Simulation summary

According to r2SCAN meta-GGA, crystalline W3HfN4 on amorphous HfO2 with 7 O/nm² between them (remark: a learned potential made the glass; this method failed its lab check) has an effective work function of the metal on the dielectric of 4.886 eV.
According to r2SCAN+rVV10 with HSE06 band edges, monolayer ZrSe3 on Cu(111) (remark: the sheet didn't stay whole; this method failed a lab check: a barrier's change between two contacts, against spectra) has an electron injection barrier of 0.217 eV and a hole injection barrier of 1.007 eV.
According to r2SCAN+rVV10 with HSE06 band edges, a MAX-phase Ti₂AlN(10-10)/orthorhombic GeS(100) Schottky contact (remark: this method failed a lab check: a barrier's change between two metals on one substrate) has an electron injection barrier of 0.47 eV and a hole injection barrier of 1.22 eV.
At the r2SCAN meta-GGA level, the NbAu₂/ZnO(10-10) interface shows an interfacial energy of 0.25 J m-2.
According to r2SCAN+rVV10, the tetragonal CuAl₂(110)/γ′-Cu₃Al(001) interface has an ideal work of separation (W_sep) of 2.90 J m-2, a shortest interfacial contact distance of 2.43 Å and a contact potential difference Φ(CuAl₂) − Φ(Cu₃Al) of -0.40 eV.
According to r2SCAN+rVV10 with HSE06 band edges, a cubic MgAu(110)/cubic CrN(100) Schottky contact (remark: this method failed a lab check: a barrier's change between two metals on one substrate) has an electron injection barrier of 0.63 eV and a hole injection barrier of 0.98 eV.
At the r2SCAN+rVV10 level, the cubic SrTiO₃(100)/orthorhombic SrBi₂Ta₂O₉(100) interface shows a shortest interfacial contact distance of 1.94 Å and an interfacial dipole of -1.34 eV.
At the r2SCAN with hybrid band edges level, amorphous Ga0.8Ta0.2O1.7 on monolayer WS2 (remark: a learned potential made the glass; this method failed its lab check) shows a conduction band offset (Ga₀.₈Ta₀.₂O₁.₇ relative to WS₂) of 0.358 eV and a valence band offset (barrier for holes) of 3.028 eV.
At the r2SCAN meta-GGA level, a film of crystalline ScVN₂ on a-ZrO₂, interfacial oxygen 7 nm⁻² (remark: a learned potential made the glass) shows a work function Φ of the detached electrode of 5.105 eV.
At the r2SCAN+rVV10 with HSE06 band edges level, a tetragonal Ta₂Si(101)/tetragonal LiOH(001) Schottky contact (remark: this method failed a lab check: a barrier's change between two metals on one substrate) shows an electron injection barrier of 0.69 eV and a hole injection barrier of 5.50 eV.
At the r2SCAN+rVV10 level, the orthorhombic BiInO₃(100)/double perovskite Ca₃WO₆(010) interface shows an ideal work of separation (W_sep) of 2.24 J m-2, a shortest interfacial contact distance of 2.07 Å and an interfacial dipole of 0.49 eV.
According to r2SCAN meta-GGA, a film of crystalline Ti₃MoN₄ on a-ZrO₂, interfacial oxygen 4.5 nm⁻² (remark: a learned potential made the glass; this method failed its lab check) has an effective work function of the metal on the dielectric of 4.841 eV.
At the r2SCAN+rVV10 with HSE06 band edges level, a film of cubic PbSe(111) on wurtz-stannite Cu₂HgSiS₄(010) shows a ΔEv (PbSe relative to Cu₂HgSiS₄) of 1.57 eV.
At the r2SCAN with HSE06 band edges level, the NiAs₂/AlGaN₂(0001) interface (remark: this method failed its lab check) shows an electron injection barrier of 1.73 eV and a hole injection barrier of 2.45 eV.
According to r2SCAN+rVV10 with HSE06 band edges, F-43m InP(110) on Ia-3 Lu2O3(110) has a ΔEv (InP relative to Lu₂O₃) of 1.86 eV and a ΔEc (InP relative to Lu₂O₃) of -2.48 eV.
According to r2SCAN with HSE06 band edges, the Fe₅Si₃/Si(111) interface has an electron injection barrier of 0.51 eV and a hole injection barrier of 0.61 eV.
According to r2SCAN+rVV10 with HSE06 band edges, a rhombohedral Bi₄Se₃(0001)/monoclinic ZrS₃(001) Schottky contact (remark: this method failed a lab check: a barrier's change between two metals on one substrate) has an electron injection barrier of 0.14 eV and a hole injection barrier of 1.83 eV.
At the r2SCAN+rVV10 level, a film of tetragonal CuAlS₂(110) on tetragonal CuGaS₂(110) shows a ΔEv (CuAlS₂ relative to CuGaS₂) of -0.20 eV.
At the r2SCAN+rVV10 with HSE06 band edges level, a film of rhombohedral IrF₃(10-14) on rhombohedral BaGeF₆(01-12) shows a ΔEv (IrF₃ relative to BaGeF₆) of 4.43 eV and a ΔEc (IrF₃ relative to BaGeF₆) of -0.90 eV.
At the r2SCAN+rVV10 level, P21/m PbTi3O7(001) on Fm-3m CaF2(111) shows an ideal work of separation (W_sep) of 1.13 J m-2, a shortest interfacial contact distance of 2.02 Å and an interfacial dipole of 0.89 eV.
According to r2SCAN+rVV10 with HSE06 band edges, Ga(010) on BN(110) (zinc blende structure) has an electron injection barrier of 2.78 eV.
At the r2SCAN with hybrid band edges level, a-Mg₂Y₂O₅ on top of InGaAs₂ (remark: a learned potential made the glass; this method failed its lab check) shows a conduction band offset (Mg₂Y₂O₅ relative to InGaAs₂) of 2.428 eV and a valence band offset (barrier for holes) of 2.721 eV.
According to r2SCAN meta-GGA, the Mg₂Cu/InP(001) interface has an interfacial energy of -0.07 J m-2.
According to r2SCAN meta-GGA, the Nb₃In/6H-SiC(0001) interface has an interfacial energy of 1.35 J m-2.
According to r2SCAN+rVV10, P42/nmc ZrO2(001) on P4mm BaTiO3(100) has an ideal work of separation (W_sep) of 1.45 J m-2, a shortest interfacial contact distance of 1.92 Å and an interfacial dipole of 0.50 eV.
At the r2SCAN+rVV10 level, Mo(110) on ZrO2(111) (baddeleyite structure) shows a vertical distance across the interface of 1.45 Å.
According to r2SCAN+rVV10, Pm-3m ZrRu(110) on Imm2 SrSi6N8(100) has a shortest interfacial contact distance of 2.10 Å and an interfacial dipole of -0.20 eV.
At the r2SCAN+rVV10 with HSE06 band edges level, a film of cubic NaF(100) on orthorhombic AlTaO₄(010) shows a ΔEv (NaF relative to AlTaO₄) of -3.24 eV and a ΔEc (NaF relative to AlTaO₄) of 0.61 eV.
At the r2SCAN+rVV10 level, the orthorhombic Ca₂Sn(100)/rhombohedral Ga₂O₃(10-11) interface shows an ideal work of separation (W_sep) of 2.26 J m-2, a shortest interfacial contact distance of 2.16 Å and an interfacial dipole of -2.46 eV.
At the HSE06 hybrid DFT level, Al-doped NiSi(212)/Si(001) interface (Al on Si site) (1.69 × 10¹⁴ atoms per square centimeter) (remark: a nearly equal site gives another shift; the contact is strongly strained; an idealized interface; the same calculation in r2SCAN failed its lab check) shows an interface segregation energy E_seg with respect to bulk Si of -1.71 eV, an interfacial segregation energy relative to bulk NiSi of -0.20 eV and a dopant energy difference (NiSi interior minus Si interior) of -1.51 eV.
At the r2SCAN+rVV10 level, F-43m GaP(110) on Fm-3m SnTe(110) shows an ideal work of separation (W_sep) of 0.50 J m-2, a shortest interfacial contact distance of 2.54 Å and an interfacial dipole of 0.49 eV.
At the r2SCAN+rVV10 with HSE06 band edges level, a film of tetragonal CuAlSe₂(101) on tetragonal Cu₂ZnGeSe₄(101) shows a ΔEv (CuAlSe₂ relative to Cu₂ZnGeSe₄) of -0.60 eV and a ΔEc (CuAlSe₂ relative to Cu₂ZnGeSe₄) of 0.92 eV.